Simulation summary

- Cr at the fcc Rh Σ5 (310)[001] symmetric tilt GB, Γ = 1/0.91 atoms/nm²: r2SCAN (remark: not checked against measurements) free-surface segregation energy from a substitutional site in bulk Rh (negative if bound) (solute at its most stable site on either fracture surface) -0.26 eV